Computed values

amorphous oxide of In and Zn in the atomic ratio 1:2, Zn atom (bonded to 4 O; 2.83 Å from the defect) at an O vacancy (charge 0; the missing O was bonded to 1 In and 3 Zn; nearest metals Zn at 1.6 Å, In at 1.6 Å, Zn at 2.2 Å, Zn at 2.8 Å and In at 3.3 Å) by HSE06 on r2SCAN geometries (remark: such values missed their lab check; a learned potential made the glass; it may ionize in a larger cell) → electric quadrupole interaction constant C_Q(⁶⁷Zn) 26.3 MHz
amorphous Ga-Zn oxide (Ga:Zn = 1:5), Zn atom (bonded to 4 O; 3.48 Å from the defect) at an O vacancy holding two H (charge 0; as two H on metals; the missing O was bonded to 1 Ga and 3 Zn; nearest metals Ga at 1.6 Å, Zn at 2.1 Å, Zn at 2.2 Å, Zn at 3.0 Å and Zn at 3.5 Å) by LAK on r2SCAN geometries (remark: such values missed their lab check; a learned potential made the glass; includes a lasting rearrangement of the glass) → electric quadrupole interaction constant C_Q(⁶⁷Zn) -15.0 MHz
amorphous oxide of Ga and Zn in the atomic ratio 1:2, Zn atom (bonded to 4 O; 3.90 Å from the defect) at an O vacancy (charge +2; the missing O was bonded to 1 Ga and 2 Zn; nearest metals Ga at 1.9 Å, Zn at 2.6 Å, Zn at 3.0 Å, Ga at 3.0 Å and Zn at 3.6 Å) by r2SCAN (remark: such values missed their lab check; a learned potential made the glass) → electric quadrupole interaction constant C_Q(⁶⁷Zn) -29.2 MHz, EFG asymmetry parameter η 0.76
amorphous In-Zn oxide (In:Zn = 1:5), Zn atom (bonded to 4 O; 2.86 Å from the defect) at interstitial H (charge +1; as a hydroxyl; nearest metals Zn at 2.2 Å, Zn at 2.3 Å, Zn at 2.5 Å, Zn at 2.8 Å and Zn at 2.9 Å) by HSE06 on r2SCAN geometries (remark: such values missed their lab check; a learned potential made the glass) → electric quadrupole interaction constant C_Q(⁶⁷Zn) 17.9 MHz
amorphous Ga-Zn oxide (Ga:Zn = 1:1), Zn atom (bonded to 3 O and 1 H; to 4 O without the defect; 1.77 Å from the defect) at an O vacancy holding two H (charge +2; as one H on metal and a hydroxyl; the missing O was bonded to 2 Ga and 1 Zn; nearest metals Ga at 1.5 Å, Zn at 2.4 Å, Ga at 2.5 Å, Zn at 3.1 Å and Zn at 3.3 Å) by r2SCAN (remark: such values missed their lab check; a learned potential made the glass) → electric quadrupole interaction constant C_Q(⁶⁷Zn) 20.9 MHz, EFG asymmetry parameter η 0.86
amorphous In-Ga-Zn oxide (In:Ga:Zn = 3:2:1), Zn atom (bonded to 5 O; 2.98 Å from the defect) at an O vacancy (charge +2; the missing O was bonded to 2 In, 1 Ga and 1 Zn; nearest metals In at 2.4 Å, In at 2.5 Å, Ga at 2.6 Å, Zn at 2.9 Å and Zn at 3.0 Å) by HSE06 on r2SCAN geometries (remark: such values missed their lab check; a learned potential made the glass) → electric quadrupole interaction constant C_Q(⁶⁷Zn) 30.5 MHz
amorphous In-Zn oxide (In:Zn = 1:1), Zn atom (bonded to 5 O; to 4 O without the defect; 2.51 Å from the defect) at interstitial H (charge -1; as a hydroxyl; nearest metals Zn at 2.5 Å, Zn at 2.7 Å, In at 2.8 Å, In at 2.8 Å and In at 3.0 Å) by r2SCAN (remark: such values missed their lab check; a learned potential made the glass; it may ionize in a larger cell; metals trap two of the electrons, and in HSE06 such forms are almost never as stable as charge +1) → electric quadrupole interaction constant C_Q(⁶⁷Zn) 16.3 MHz, EFG asymmetry parameter η 0.79
amorphous 1:3:6 indium-gallium-zinc oxide, Zn atom (bonded to 5 O; to 4 O without the defect; 2.45 Å from the defect) at interstitial H (charge -1; as a hydroxyl; nearest metals Zn at 2.5 Å, Ga at 2.5 Å, Zn at 2.5 Å, Ga at 2.7 Å and Zn at 3.0 Å) by LAK on r2SCAN geometries (remark: such values missed their lab check; a learned potential made the glass; metals trap two of the electrons, and in HSE06 such forms are almost never as stable as charge +1; includes a lasting rearrangement of the glass) → electric quadrupole interaction constant C_Q(⁶⁷Zn) 22.0 MHz
amorphous 2:1:3 indium-gallium-zinc oxide, Zn atom (bonded to 4 O at 1.99 to 2.05 Å), quenched sample no. 5, free of defects by r2SCAN (remark: such values missed their lab check; a learned potential made the glass) → electric quadrupole interaction constant C_Q(⁶⁷Zn) 17.0 MHz, EFG asymmetry parameter η 0.67
amorphous InGaZnO4 of low density (4.75 g/cm³), Zn atom (bonded to 4 O; 3.59 Å from the defect) at two interstitial H from a split H2 (charge 0; as one H on metal and a hydroxyl; the metals nearest to either H are Zn at 1.9 Å, In at 1.9 Å, Ga at 2.4 Å, In at 2.5 Å and Zn at 3.2 Å) by r2SCAN (remark: such values missed their lab check; a learned potential made the glass) → electric quadrupole interaction constant C_Q(⁶⁷Zn) -17.2 MHz, EFG asymmetry parameter η 0.27
amorphous 2:3:1 indium-gallium-zinc oxide, Zn atom (neighbours O at 1.92, 1.95, 2.15 and 2.44 Å; H at 1.65 Å; nearest metal In at 3.03 Å; 1.65 Å from the defect) at interstitial H (charge -1; as H on metal; nearest metals Zn at 1.6 Å, Ga at 1.7 Å, Ga at 3.2 Å, Ga at 3.5 Å and Zn at 3.6 Å) by HSE06 on r2SCAN geometries (remark: such values missed their lab check; a learned potential made the glass; usually not the lowest form at this charge; the sign means little, as η is near 1) → electric quadrupole interaction constant C_Q(⁶⁷Zn) 27.5 MHz, EFG asymmetry parameter η 0.92
amorphous Ga-Zn oxide (Ga:Zn = 2:1), Zn atom (bonded to 4 O at 1.92 to 2.01 Å), defect-free, quenched sample 8 by HSE06 on r2SCAN geometries (remark: such values missed their lab check; a learned potential made the glass) → electric quadrupole interaction constant C_Q(⁶⁷Zn) 20.6 MHz
amorphous 1:1:4 indium-gallium-zinc oxide, Zn atom (bonded to 4 O; 3.73 Å from the defect) at interstitial H (charge -1; as a hydroxyl; nearest metals Zn at 2.3 Å, Zn at 2.5 Å, Zn at 2.5 Å, Zn at 2.6 Å and Ga at 2.9 Å) by r2SCAN (remark: such values missed their lab check; a learned potential made the glass; it may ionize in a larger cell; metals trap two of the electrons, and in HSE06 such forms are almost never as stable as charge +1; includes a lasting rearrangement of the glass) → electric quadrupole interaction constant C_Q(⁶⁷Zn) 31.8 MHz, EFG asymmetry parameter η 0.82
amorphous 1:4:1 indium-gallium-zinc oxide, Zn atom (bonded to 5 O; 3.36 Å from the defect) at interstitial H (charge +1; as a hydroxyl; nearest metals Ga at 2.4 Å, Zn at 2.5 Å, In at 2.6 Å, In at 2.8 Å and Zn at 3.4 Å) by r2SCAN (remark: such values missed their lab check; a learned potential made the glass) → electric quadrupole interaction constant C_Q(⁶⁷Zn) 26.2 MHz, EFG asymmetry parameter η 0.25
amorphous oxide of In and Zn in the atomic ratio 1:3, Zn atom (bonded to 4 O; 3.82 Å from the defect) at an O vacancy holding one H (charge +1; as H on metal; the missing O was bonded to 1 In and 3 Zn; nearest metals Zn at 1.8 Å, In at 2.1 Å, Zn at 2.5 Å, Zn at 2.6 Å and Zn at 2.9 Å) by HSE06 on r2SCAN geometries (remark: such values missed their lab check; a learned potential made the glass; the sign means little, as η is near 1) → electric quadrupole interaction constant C_Q(⁶⁷Zn) -15.8 MHz